Calculated properties

Q: What does transition-state theory on r²SCAN+rVV10 with RPBE's prefactor give for a single Cu adatom on the Co(0001) surface alloy with 25 at.% Sn in the outermost layer (remark: not checked against measurements; the added element's arrangement is assumed)?
A: The adatom hop rate per path along the easy diffusion direction at 25 °C is 1.7e+06 s⁻¹, the adatom hop rate per path along the easy diffusion direction at 100 °C is 2.9e+07 s⁻¹, the adatom hop rate per path along the easy diffusion direction at 250 °C is 7.1e+08 s⁻¹ and the adatom hop rate per path along the easy diffusion direction at 400 °C is 4.2e+09 s⁻¹.

Q: What does transition-state theory on r²SCAN+rVV10 give for an individual ruthenium atom adsorbed on the (111) surface of iridium under an equibiaxial compressive strain of 3% (remark: not checked against measurements)?
A: The adatom hop rate per path along the easy diffusion direction at 25 °C is 2.3e+09 s⁻¹, the adatom hop rate per path along the easy diffusion direction at 100 °C is 8.8e+09 s⁻¹ and the adatom hop rate per path along the easy diffusion direction at 250 °C is 4.2e+10 s⁻¹.

Task: estimate the transition-state theory on r²SCAN+rVV10 result for an isolated Au adatom on Ru(0001) (remark: this method missed its lab check on barriers; the program warned about an electronic state; only a scale, as the barrier is under 3 kT).
Answer: adatom hop rate per path along the easy diffusion direction at 250 °C 8.8e+10 s⁻¹ and adatom hop rate per path along the easy diffusion direction at 400 °C 1.5e+11 s⁻¹

Q: What does transition-state theory on RPBE with r²SCAN+rVV10's prefactor give for an isolated Mo adatom on Ag(100) (remark: the same calculation in r2SCAN+rVV10 missed its lab check on barriers)?
A: The adatom hop rate per path along the easy diffusion direction at 25 °C is 51000 s⁻¹, the adatom hop rate per path along the easy diffusion direction at 100 °C is 1.8e+06 s⁻¹, the adatom hop rate per path along the easy diffusion direction at 250 °C is 1.1e+08 s⁻¹ and the adatom hop rate per path along the easy diffusion direction at 400 °C is 1e+09 s⁻¹.